Computed values

| compound | symmetry | system | theory | remark | result |
|---|---|---|---|---|---|
| ScZr4N4 | I4/m | (001) surface, 4.5 Å film | r2SCAN | - | surface energy γ 1.56 J m-2 |
| Co2Cu2Al | R-3m | (10-11) surface, 6.6 Å film | PBEsol+DMFT | - | largest local d moment surviving at long times in the paramagnet 1.094 μB; largest equal-time local magnetic moment of any d shell 1.657 μB; mass enhancement m*/m 2.355 |
| Pd2LaSbP | P4/nmm | - | HSE06 | - | calculated energy gap 0.00 eV |
| Ca2AgGa6Sn | P-4m2 | neutral Sn-on-Ca antisite, 30-atom cell, from the pure elements | HSE06 | doubtful: it includes the strain energy of another functional's geometry | defect formation energy 2.60 eV |
| TaRhCuGa intermetallic | F-43m | neutral Ga vacancy, 32-atom supercell | r2SCAN | - | mean outward relaxation of the nearest neighbours around the defect -0.521 Å; largest displacement magnitude among host-lattice atoms 1.088 Å |
| Co6Pd intermetallic | P-3m1 | Pt-on-Co substitution (site 2 of 6), dopant: Pt, 8.33% | PBEsol+DMFT | - | largest local d moment surviving at long times in the paramagnet 1.531 μB; largest equal-time local magnetic moment of any d shell 1.891 μB |
| indium gallium phosphide InGa6P7 | Imm2 | neutral P vacancy (site 3 of 4), 28-atom supercell | HSE06 | - | calculated max. energy gap near EF 0.413 eV; calculated ε(lowest unoccupied) − ε(highest occupied) 0.000 eV |
| lanthanum ruthenium aluminum oxide LaRu2AlO6 | Pmn21 | - | HSE06 | doubtful: the average over energy may be far from the value at the Fermi level itself, and can even change the other way | mean density of states in a window of roughly ±0.4 eV centred on EF 0.183 states/eV per atom |
| Mg3CdO4 | Pmn21 | Sb substituting for Mg (site 1 of 2), 1 in 12 | rSCAN | - | calculated max. energy gap near EF 1.803 eV; calculated ε(lowest unoccupied) − ε(highest occupied) 0.000 eV |
| MgSc5Se6 | C2/m | (010) surface, 11.5 Å film | r2SCAN | - | surface energy γ 0.89 J m-2 |
| Pt4SSe7 | P3m1 | - | r²SCAN+D3(BJ) | - | mean density of states in a window of roughly ±0.4 eV centred on EF 0.181 states/eV per atom |
| Hf3MoRu2 | P4/mmm | (110) surface, 4.5 Å film | optB88-vdW | - | E_vac − EF 4.22 eV |
| cobalt nickel germanide CoNiGe | P-62m | (10-10) surface, 5.7-Å-thick slab | r²SCAN+rVV10 | - | mean density of states in a window of roughly ±0.2 eV centred on EF 0.666 states/eV per atom; electron spin polarization in an energy window around EF -35.95 %; largest on-site spin moment 1.702 μB |
| Hf4NiSn intermetallic | P4/mcc | (101) surface, 6.3-Å-thick slab | HSE06 | doubtful: it includes the strain energy of another functional's geometry | surface energy γ 1.67 J m-2 |
| Al2SSe2 | Imm2 | - | LAK | - | calculated energy gap 3.08 eV |
| RuIrPd intermetallic | P3m1 | neutral Pd vacancy (site 1 of 2), 54-atom supercell, referenced to the pure elements | PET-OMat-S (machine-learned potential) | - | defect formation energy 1.21 eV |